Calculated properties

trigonal Sn3S2Se [No. 164]; r²SCAN; elastic constant C44 48.24 GPa; VRH Poisson's ratio 0.261; polycrystalline longitudinal elastic wave velocity vl 4.269 km/s; vt (polycrystal) 2.427 km/s; Debye temperature (elastic) 273.3 K
TiCu [P-6m2]; EAM (force field) (remark: doubtful: it relaxed to a cell whose proportions differ from the given one's by over 8%); elastic constant C44 37.01 GPa; VRH Poisson's ratio 0.345; polycrystalline longitudinal elastic wave velocity vl 4.794 km/s; vt (polycrystal) 2.334 km/s; Debye temperature (elastic) 316.1 K; vs lab value: Cu0.5Ti0.5 (alloy, amorphous): Debye temperature 326 K (calorimetric, melt-spun ribbon, from low-temperature T^3 term, pulse calorimetry); TiCu (amorphous): Poisson's ratio 0.36 (293 K)
YSi2 [P6/mmm], on the lattice of YGa2; GGA-PBEsol; elastic constant C44 32.91 GPa
trigonal PtPbCSn [No. 156]; MACE-MPA-0 (machine-learned potential); elastic constant C44 7.64 GPa; VRH Poisson's ratio 0.380; polycrystalline longitudinal elastic wave velocity vl 2.891 km/s; vt (polycrystal) 1.274 km/s; Debye temperature (elastic) 153.9 K